Calculated properties

Cl$_{2}$Co$_{3}$O$_{10}$Si$_{4}$ (space group C2/m) by r2SCAN+U+rVV10 => density 3.75 g/cm³, energy above competing phases 6 meV/atom
Al$_{2}$Ni$_{3}$ (space group P$\bar{1}$) by r2SCAN => density 6.67 g/cm³, energy above competing phases 48 meV/atom, cohesive energy 4.76 eV/atom, states at Fermi level 0.54 per eV per atom
double perovskite Ba$_{2}$MgO$_{6}$U by r2SCAN => density 7.12 g/cm³, energy above competing phases -18 meV/atom, cohesive energy 6.14 eV/atom
Ba$_{5}$Mn$_{5}$O$_{48}$S$_{12}$Tl$_{2}$ (space group P2) by r2SCAN+U => density 4.03 g/cm³, energy above competing phases 28 meV/atom
α-B$_{2}$O$_{3}$ (space group P3$_{1}$21) by r2SCAN => density 2.53 g/cm³, energy above competing phases -1553 meV/atom, cohesive energy 6.72 eV/atom; vs expt.: density = 2.56 g/cm³ (B2O3-I (hexagonal)), cohesive energy = 6.4718 eV per atom (hexagonal, 0 K)
BiCuS$_{3}$Sr (space group Cmcm) by r2SCAN => density 5.56 g/cm³, energy above competing phases 17 meV/atom, cohesive energy 3.86 eV/atom
ILaO$_{4}$W (space group Pc) by r2SCAN+U => density 6.84 g/cm³, energy above competing phases -12 meV/atom
Hf$_{6}$NTe$_{2}$ (space group P2$_{1}$2$_{1}$2), no spin by r2SCAN => density 11.07 g/cm³, cohesive energy 6.11 eV/atom, states at Fermi level 0.399 per eV per atom
AsCo$_{3}$Mn$_{2}$ (space group P$\bar{3}$m1) by r2SCAN => density 8.57 g/cm³, energy above competing phases 36 meV/atom, cohesive energy 4.12 eV/atom, states at Fermi level 0.31 per eV per atom
ordered ReGa$_{0.5}$Al$_{0.5}$ (space group P4mm) by r2SCAN => density 13.78 g/cm³, energy above competing phases 44 meV/atom, cohesive energy 5.60 eV/atom, states at Fermi level 0.16 per eV per atom
CoSn (space group P6$_{3}$/mmc) by r2SCAN => density 8.53 g/cm³, energy above competing phases 86 meV/atom, cohesive energy 3.91 eV/atom, states at Fermi level 0.51 per eV per atom
CuSn$_{3}$Te$_{4}$Zr$_{4}$ (space group P$\bar{4}$2m) by PBEsol => density 7.93 g/cm³, energy above competing phases 40 meV/atom, states at Fermi level 0.44 per eV per atom
SrYSc4Ga2Si2S2 (space group Cmcm) by r2SCAN => density 4.01 g/cm³, energy above competing phases 109 meV/atom, cohesive energy 4.79 eV/atom, states at Fermi level 0.48 per eV per atom
CuPt2Se6 (space group P-31m) by r2SCAN+D4 => density 8.62 g/cm³, energy above competing phases 43 meV/atom, states at Fermi level 0.42 per eV per atom
G-phase Ge$_{7}$Ni$_{16}$Sc$_{6}$ by r2SCAN => density 7.40 g/cm³, energy above competing phases -24 meV/atom, cohesive energy 4.94 eV/atom, states at Fermi level 0.66 per eV per atom
Co21Cu6Al25Ge2 (space group R-3m) by r2SCAN => density 6.34 g/cm³, energy above competing phases 51 meV/atom, cohesive energy 4.49 eV/atom, states at Fermi level 0.30 per eV per atom
Ho$_{6}$Ni$_{16}$Si$_{7}$ (space group Fm$\bar{3}$m) by r2SCAN => density 8.97 g/cm³, energy above competing phases 17 meV/atom, states at Fermi level 0.67 per eV per atom
HfN (space group P6$_{3}$/mmc) by r2SCAN => density 13.76 g/cm³, cohesive energy 7.44 eV/atom, states at Fermi level 0.222 per eV per atom; vs expt.: HfN (NaCl type, Fm-3m): cohesive energy = 7.99 eV per atom; HfN (cubic, Fm-3m): density = 13.9 g/cm³
Al$_{6}$MgO$_{32}$PdV$_{8}$ (space group R3) by r2SCAN+rVV10 => density 3.51 g/cm³, energy above competing phases 125 meV/atom, cohesive energy 5.90 eV/atom
ordered PdSn$_{0.5}$Ge$_{0.5}$ (space group P2$_{1}$/m) by r2SCAN => density 9.37 g/cm³, energy above competing phases 16 meV/atom, cohesive energy 4.28 eV/atom, states at Fermi level 0.30 per eV per atom
Ag$_{2}$CsI$_{3}$ (space group Pnma) by r2SCAN+rVV10 => density 5.24 g/cm³, energy above competing phases -9 meV/atom, cohesive energy 2.70 eV/atom
Gd4IrTe3 (space group P21/m) by r2SCAN+rVV10 => density 8.80 g/cm³, energy above competing phases 25 meV/atom, cohesive energy 5.45 eV/atom, states at Fermi level 0.46 per eV per atom
Tb$_{6}$Te$_{8}$Y (space group Fm$\bar{3}$m) by r2SCAN+rVV10 => density 7.45 g/cm³, energy above competing phases 10 meV/atom, states at Fermi level 0.38 per eV per atom
AgI$_{12}$K$_{5}$Pb$_{3}$ (space group Pm) by HSEsol => density 4.11 g/cm³, energy above competing phases 20 meV/atom